| crystal | case | functional | remark | result |
|---|---|---|---|---|
| regular Si-Si bond with added F near the interface of SiO₂ on relaxed Si₀.₅Ge₀.₅(001) | at a depth of 0.7 Å in the Si₀.₅Ge₀.₅ from interface 2 | HISS | one site in one model; a metastable level in HSE06; the passivant doesn't stay bonded at the defect; the same calculation in HSE06 missed its lab check | thermodynamic charge transition level ε(0/-1) referenced to the Si₀.₅Ge₀.₅ valence band maximum 0.61 eV |
| Si dangling bond (backed by one Ge, one O and one Si) with As in place of the Si near the interface of HfO2/SiO2 on Si0.5Ge0.5(001) strained to Si | 0.6 Å below interface 1 on the Si₀.₅Ge₀.₅ side, top SiO₂/Si₀.₅Ge₀.₅(001) interface | TASK | one site in one model; the same calculation in HSE06 missed its lab check | thermodynamic charge transition level ε(0/-2) referenced to the Si₀.₅Ge₀.₅ valence band maximum 0.56 eV |